Computed values

MgAl2SnN4 (space group Pmn21) / DFT (r2SCAN) / shear elastic modulus: 93 GPa / modulus of elasticity: 236 GPa